Simulation summary

With TPSS, we obtain for Fe4AlGaB4 in C2/m (remark: doubtful: it includes the strain energy of another functional's geometry) an E_mix (ref. Fe₂AlB₂ and Fe₂GaB₂, both Cmmm) of -1.672 meV atom⁻¹.